Computed values

## amorphous InZnO_x (In/Zn = 1/5), Zn atom (bonded to 3 O; to 4 O without the defect; 1.90 Å from the defect) at an O vacancy with one H 2.2 Å away (charge -1; as H on metal; the missing O was bonded to 4 Zn; the metals nearest to the vacant site are Zn at 1.6 Å, Zn at 1.6 Å, Zn at 1.9 Å, Zn at 2.3 Å and Zn at 3.4 Å)
r²SCAN results
remark: such values missed their lab check; a learned potential made the glass; it may ionize in a larger cell; metals trap two of the electrons, and in HSE06 such forms are almost never as stable as charge +1; the sign means little, as η is near 1
⁶⁷Zn quadrupolar coupling constant C_Q: 20.6 MHz
EFG asymmetry parameter η: 0.92

## the aqueous cleavage of the Si-O bond of SiH2(GeH3)-OH (a cluster model of SiGe) by OH⁻, 3 further explicit waters, etchant at 1 mol/L, associative path
LC-ωPBE-D3(BJ)/SMD//B3LYP-D4 results
remark: this method missed its lab check
largest free energy barrier at 25 °C measured from the reactants or any preceding minimum: 59.1 kJ mol⁻¹
log10 k (Eyring, per bond, k in s⁻¹, 25 °C, 1 M etchant): 2.4

## reaction Cu(Me-amd)* → Cu(CH3NC(CH3)NCH2)* + H* on Al-terminated θ-CuAl2(001) precovered with 2.7 CH3CH(CH2)CH3 per nm², 1.46 nm² cell, Me-amd: N,N'-dimethylacetamidinate
harmonic transition-state theory on rev-vdW-DF2 results
remark: this method missed its lab check on clean surfaces' barriers; the surface itself rearranges; the layer rearranges into a higher form than its reference, and a lower one may exist; the search may have missed a lower arrangement of the layer; may be too fast, as any rise to the separated fragments isn't counted
200 °C forward rate constant, log10(k/s⁻¹): 4.6
300 °C forward rate constant, log10(k/s⁻¹): 5.9
400 °C forward rate constant, log10(k/s⁻¹): 6.8
base-10 logarithm of the reaction probability per incident gas molecule at 300 °C, if not blocked by the layer: 0.0

## InP (F-43m), C on In's site at the P core of the 90° Shockley partial, Burgers vector 1/6⟨112⟩, line along ⟨110⟩, glide plane (111), core structure: glide set, with the double-period reconstruction, one defect per 16.7 Å of line
HSE06 on r²SCAN geometries results
remark: the same calculation in r2SCAN missed its lab check in Si
segregation energy to the dislocation with E_F at VBM + 0.55 eV, sign chosen so that positive means attraction: 0.72 eV
segregation energy to the dislocation with E_F at VBM + 1.35 eV, sign chosen so that positive means attraction: 1.77 eV

## titanium aluminum nitride TiAlN2 (I41/amd), S at a vacancy trap on the Ti sublattice, S neighboring 2 N, after a single Al hop from its own site to one normally held by Ti, counting the energy to form the vacancy, S2 gas as S source, removed Ti sent to its elemental reservoir
RPBE on rescaled r²SCAN geometries results
remark: not checked against measurements
solution energy E_sol excluding zero-point energy: 6.14 eV
E_sol incl. r2SCAN ZPE: 6.20 eV

## hydroxylated α-Al2O3(0001), with 15.3 bridging OH per nm², O atom (in C5O5W; bonded to C; 2.8 Å above the adsorbate-free surface's top heavy atom; one of 4 alike) of the adsorbed product of the step W(CO)6 → W(CO)5* + CO, coverage 0.73 per nm²
HSE06 ΔSCF on r²SCAN+rVV10 geometries results
remark: its lab check passed, but had no case like this; the product may have lower forms
O 1s BE (vs. E_vac of the adsorbate-free surface, one-point calibration to experiment): 537.62 eV
E_B(O 1s) − E_B(substrate O 1s): 3.47 eV

## zinc sulfide ZnS (F-43m), chlorine on the sulfur sublattice at the S-core 30° Shockley partial dislocation, Burgers vector 1/6⟨112⟩, line along ⟨110⟩, glide plane (111), core structure: glide set, unreconstructed, one defect per 15.2 Å of line
HSE06 on r²SCAN geometries results
remark: not checked against measurements
stable q (core site, E_F − E_V = E_g/2): 1 e
most stable charge state in the bulk with the Fermi level at mid-gap: 1 e

## monoclinic HfO2 (P21/c), Ca on Hf's site next to W on Hf's site, in its lowest form at each charge
r²SCAN results
remark: the supercell may bias an open shell's anisotropy; not checked against measurements
lowest of the three principal elastic dipole components, charge -1, Fermi level pinned to the VBM (positive = lattice dilation): 1.2 eV
median eigenvalue of P_ij for q = -1 and E_F = E_v (positive = lattice expansion): 2.8 eV
elastic dipole tensor, max. principal value (q = -1, E_F at VBM, > 0 for expansion): 7.8 eV